DFT results

* V2Ru2CoNiPt2 (space group Pmmm), 2 + 2 superlattice: TM electronic DOS in a window of about ±0.4 eV centered on the Fermi energy 0.875 states/eV per atom
* tetragonal TaTiW2 (space group P4/mmm, No. 123), 1/1 superlattice: r²SCAN+SOC electronic DOS in a window of about ±0.4 eV centered on the Fermi energy 1.127 states/eV per atom